r²SCAN predicts that Mg at the Hf position (MgHf) in m-hafnium(IV) oxide (in the q = 0 charge state) (remark: such values missed their lab check, which had only other elements; the frozen core may make Hf's shifts 10 to 20% too large) has an initial-state Hf 4f binding-energy shift from the perfect crystal (one atom 3.2 Å from the defect's centre) of -0.15 eV, an initial-state Hf 4f binding-energy shift from the perfect crystal (one atom 3.4 Å from the defect's centre, the lower in value of 2 sorts there) of -0.10 eV, an initial-state Hf 4f binding-energy shift from the perfect crystal (one atom 3.4 Å from the defect's centre, the higher in value of 2 sorts there) of 0.08 eV, an initial-state Hf 4f binding-energy shift from the perfect crystal (one atom 3.5 Å from the defect's centre, the lower in value of 2 sorts there) of -0.03 eV, an initial-state Hf 4f binding-energy shift from the perfect crystal (one atom 3.5 Å from the defect's centre, the higher in value of 2 sorts there) of 0.05 eV and an initial-state Hf 4f binding-energy shift from the perfect crystal (one atom 3.6 Å from the defect's centre) of 0.17 eV.
scalar-relativistic r²SCAN predicts that an isolated pair of neutral Na and Ca atoms (lowest electronic state found) has a highest occupied orbital energy (0.9 Å apart) of -3.55 eV, a highest occupied orbital energy (1 Å apart) of -2.78 eV, a highest occupied orbital energy (1.1 Å apart) of -2.27 eV, a highest occupied orbital energy (1.2 Å apart) of -1.99 eV, a highest occupied orbital energy (1.3 Å apart) of -1.84 eV and a highest occupied orbital energy (1.4 Å apart) of -2.36 eV.